First-principles data

Task: estimate the LAK + Landauer transport result for the fcc Cu(111) / Pmmn Cu3Al(100) junction (bottom layer first, 4 lower to 1 upper surface cells, strain at most 1.1%, close-packed rows parallel) (remark: the same calculation in r2SCAN missed its lab check on sharp joins of pure metals; an idealized interface).
Answer: RA product 0.269 fΩ m², mean reflection coefficient for electrons arriving from the bottom Cu layer 23.9 %, mean electron reflection probability for incidence from the upper Cu3Al 21.5 % and Landauer conductance divided by cross-sectional area 0.8416 ×10¹⁵ S/m²

Q: What does LAK + Landauer transport give for the hcp Ru(0001) / 7.3 O atoms per nm² / CsCl-type NiAl(110) junction (bottom layer first, 13 lower to 7 upper surface cells, strain at most 1.1%, close-packed rows parallel) (remark: the same calculation in r2SCAN missed its lab check on sharp joins of pure metals; an idealized interface; a lower structure may exist)?
A: The RA product is 1.89 fΩ m², the mean reflection coefficient for electrons arriving from the bottom Ru layer is 78.0 %, the mean electron reflection probability for incidence from the upper NiAl is 63.4 % and the Landauer conductance divided by cross-sectional area is 0.3740 ×10¹⁵ S/m².

Q: What does PBEsol + Landauer transport give for the Σ13 (320)[001] symmetric tilt grain boundary in rock-salt HfN (remark: the same calculation in r2SCAN missed its lab check on pure metals' clean boundaries)?
A: The RA product is 0.985 fΩ m², the mean electron reflection probability is 53.1 % and the Landauer conductance divided by cross-sectional area is 0.5390 ×10¹⁵ S/m².

Q: What does LAK + Landauer transport give for the (111)/(010) interphase boundary between fcc rhodium and FeB-structure TiSi (stacking from bottom to top, 15:3 coincidence cell, strain ≤ 1.9%, close-packed rows rotated by 8° from one crystal to the next) (remark: the same calculation in r2SCAN missed its lab check on sharp joins of pure metals; an idealized interface; a lower structure may exist)?
A: The RA product is 4.55 fΩ m², the mean reflection coefficient for electrons arriving from the bottom Rh layer is 93.3 %, the mean electron reflection probability for incidence from the upper TiSi is 41.5 % and the Landauer conductance divided by cross-sectional area is 0.1481 ×10¹⁵ S/m².

Q: What does r²SCAN + Landauer transport give for the asymmetric 35.4° grain boundary (1 -4 1)/(-11 -4 5) (Σ27) in L12 Al3Lu (remark: this method missed its lab check on pure metals' clean boundaries)?
A: The RA product is 1.77 fΩ m², the mean probability of electron backscattering into the (1 -4 1) grain for incidence from that grain is 50.4 %, the mean probability of electron backscattering into the (-11 -4 5) grain for incidence from that grain is 49.7 % and the Landauer conductance divided by cross-sectional area is 0.2834 ×10¹⁵ S/m².

Task: estimate the LAK + Landauer transport result for the asymmetric 54.0° grain boundary (-2 -11 8)/(-4 -1 2) (Σ63) in bcc Mo (remark: the same calculation in r2SCAN missed its lab check).
Answer: RA product 0.867 fΩ m², mean probability of electron backscattering into the (-2 -11 8) grain for incidence from that grain 49.5 %, mean probability of electron backscattering into the (-4 -1 2) grain for incidence from that grain 50.4 % and Landauer conductance divided by cross-sectional area 0.5760 ×10¹⁵ S/m²

Task: estimate the PBEsol+SOC + Landauer transport result for the asymmetric 52.2° grain boundary (3 -4 0)/(2 -11 10) (Σ75) in bcc Ta (remark: the same calculation in r2SCAN missed its lab check; may depend on the cell's size; may not be converged).
Answer: RA product 0.759 fΩ m², mean electron reflection probability 57.1 % and Landauer conductance divided by cross-sectional area 0.7519 ×10¹⁵ S/m²

Q: What does PBEsol+SOC + Landauer transport give for the Ir/TaN/Ir via interface, fcc Ir(111) on both sides, with 15 atomic planes of Ta-terminated rock-salt TaN(111) (written from the bottom layer up, lattice-matched with 4:3:4 surface cells, strains up to 0.7%, close-packed rows misoriented by 30° at the lower interface and 30° at the upper, upper lead in the same crystal orientation as the lower) (remark: the same calculation in r2SCAN missed its lab check on sharp joins of pure metals; an idealized interface; a lower structure may exist)?
A: The RA product is 2.05 fΩ m², the mean electron reflection probability is 79.0 % and the Landauer conductance divided by cross-sectional area is 0.3850 ×10¹⁵ S/m².

Task: estimate the r²SCAN + Landauer transport result for the C-decorated interface (11.5 C/nm²) between the Al and Al2 terminations of θ-CuAl2(110) (layers listed bottom to top, close-packed directions aligned) (remark: this method missed its lab check on sharp joins of pure metals; an idealized interface; may not be converged; a lower structure may exist).
Answer: RA product 3.00 fΩ m², mean electron reflection probability 72.9 % and Landauer conductance divided by cross-sectional area 0.2427 ×10¹⁵ S/m²

Q: What does LAK + Landauer transport give for the bcc W(110) / CsCl-type NiAl(110) junction (listed from the bottom up, matched at 6:4 surface cells, strained by up to 2.2%, each crystal's close-packed rows turned from the last one's by 16°) (remark: the same calculation in r2SCAN missed its lab check on sharp joins of pure metals; an idealized interface)?
A: The RA product is 2.80 fΩ m², the mean reflection coefficient for electrons arriving from the bottom W layer is 63.9 %, the mean electron reflection probability for incidence from the upper NiAl is 76.2 % and the Landauer conductance divided by cross-sectional area is 0.2504 ×10¹⁵ S/m².

Q: What does r²SCAN + Landauer transport give for the Σ19 (331)[1-10] symmetric tilt grain boundary in bcc W (remark: this method missed its lab check; may not be converged)?
A: The RA product is 1.49 fΩ m², the mean electron reflection probability is 55.0 % and the Landauer conductance divided by cross-sectional area is 0.3689 ×10¹⁵ S/m².

Q: What does LAK + Landauer transport give for the bcc Mo(110) / Al3-terminated C15 Al2La(111) junction (bottom layer first, 12 lower to 3 upper surface cells, strain at most 2.7%, close-packed rows parallel) (remark: the same calculation in r2SCAN missed its lab check on sharp joins of pure metals; an idealized interface)?
A: The RA product is 2.93 fΩ m², the mean reflection coefficient for electrons arriving from the bottom Mo layer is 79.7 %, the mean electron reflection probability for incidence from the upper Al2La is 50.4 % and the Landauer conductance divided by cross-sectional area is 0.2218 ×10¹⁵ S/m².